{"compound": "(11-20) hexagonal Co2PdNi surface", "space_group": "P-6m2", "system": "3.8 Å film", "method": "HISS", "calculated band gap [eV]": 0.00}
{"compound": "tetragonal La2Ga2Sn", "space_group": "P4/mbm", "system": "silicon incorporated on the gallium sublattice, 1 in 12", "method": "HSE03", "density of states within about 0.4 eV of the Fermi level [states/eV per atom]": 0.453}
{"compound": "δ-SrSiO3", "system": "chromium incorporated on the silicon sublattice (site 3 of 3), 1 in 6", "method": "B3LYP", "calculated widest gap near the Fermi level [eV]": 4.157, "calculated gap between filled and empty levels [eV]": 4.157, "net spin moment of the cell [μB]": 2, "largest spin moment on one atom [μB]": 1.572}
{"compound": "monoclinic ordered Cd0.4Zn0.6Se0.4Te0.6", "space_group": "Cm", "method": "r2SCAN+D3(BJ)", "remark": "doubtful: it includes the strain energy of another functional's geometry", "formation energy [eV per atom]": -0.62}
{"compound": "tetragonal TiPd7", "space_group": "I4/mmm", "method": "PET-OMAD-S (machine-learned potential)", "formation energy [eV per atom]": -0.39}
{"compound": "Sc4Ta3NbO16", "space_group": "C2", "method": "r2SCAN meta-GGA", "mean distance from Ta to its 6 nearest neighbours [Å]": 2.011, "mean distance from Nb to its 6 nearest neighbours [Å]": 2.015}
{"compound": "Zn3Al", "space_group": "P4/mmm", "system": "(110) surface, 7.8 Å film", "method": "DFT-LDA", "density of states within about 0.2 eV of the Fermi level [states/eV per atom]": 0.400}
{"compound": "(100) orthorhombic Mn3B4 surface", "space_group": "Immm", "system": "4.4 Å film", "method": "HSE03", "density of states within about 0.2 eV of the Fermi level [states/eV per atom]": 0.242, "spin polarisation near the Fermi level [%]": 7.99, "largest spin moment on one atom [μB]": 3.605}
{"compound": "BaGa2Ge2", "space_group": "I4/mmm", "system": "(100) surface, 8.9 Å film", "method": "HSE06 hybrid DFT", "remark": "doubtful: it includes the strain energy of another functional's geometry", "surface energy [J/m²]": 0.49}
{"compound": "orthorhombic Fe3C", "space_group": "Pnma", "method": "PBEsol+DMFT", "largest lasting moment of a d shell in the paramagnet [μB]": 0.851, "largest instantaneous moment of a d shell [μB]": 1.969, "mass enhancement of the quasiparticles": 1.991}
{"compound": "(11-20) rhombohedral CuSiAsS surface", "space_group": "R3m", "system": "9.4 Å film", "method": "HISS", "calculated smallest direct gap [eV]": 1.508}
{"compound": "Ge2MgSb7Te14", "space_group": "P3m1", "system": "middle pair", "method": "r2SCAN+rVV10", "lattice constant a [Å]": 8.475, "lattice constant c [Å]": 23.89, "shortest distance between the two Mg atoms [Å]": 6.429}
{"compound": "(100) tetragonal Tl2PtCl5Br surface", "space_group": "I4mm", "system": "13.8 Å film", "method": "r2SCAN+rVV10", "ionization energy [eV]": 7.11}
{"compound": "(001) monoclinic IrBi2 surface", "space_group": "C2/m", "system": "11.4 Å film", "method": "r2SCAN meta-GGA", "density of states within about 0.2 eV of the Fermi level [states/eV per atom]": 0.483}
{"compound": "(11-20) rhombohedral NiAgF2 surface", "space_group": "R-3m", "system": "4.4 Å film", "method": "SevenNet-l3i5 (machine-learned potential)", "surface energy [J/m²]": 0.71}
{"compound": "D019 Ti3In", "system": "tantalum incorporated on the titanium sublattice, 1 in 18", "method": "HSE06 hybrid DFT", "density of states within about 0.4 eV of the Fermi level [states/eV per atom]": 0.598}